Simulation summary

ωB97X-D3(BJ) run on gaseous Cr(CO)4(SMe2)⁻, doublet, anion of: tetracarbonyl(dimethyl sulfide)chromium finished: minimum center–ligand bond length r(Cr–C) = 1.803 angstrom, longest centre–ligand distance r_max(Cr–C) = 1.868 angstrom, chromium–sulfur distance = 2.345 angstrom, minimum bond angle θ(C–Cr–C) = 88 °, largest ∠C–Cr–C = 160 °, smallest angle between Cr–C and Cr–S bonds at the same Cr atom = 91 °
ωB97X-D3(BJ) run on gaseous CrCp(NH2)⁺, quartet, cation of: amido(cyclopentadienyl)chromium finished: minimum center–ligand bond length r(Cr–C) = 2.171 angstrom, longest centre–ligand distance r_max(Cr–C) = 2.241 angstrom, chromium–nitrogen distance = 1.800 angstrom, ∠Cp–Cr–N = 145 °